First-principles data

DFT (r2SCAN) gives He_{i} migration in tetragonal RuO2 (P4_2/mnm, #136) (at the highest saddle for diffusion along [001], He next to 4 O and 4 Ru) (remark: run without spin, though r2SCAN would give the crystal moments) a shortest He-O interatomic distance of 1.94 Å, a shortest He-Ru interatomic distance of 2.42 Å, a distance between the He atom and the closest O site of the perfect lattice of 1.80 Å and a jump length of He of 1.56 Å.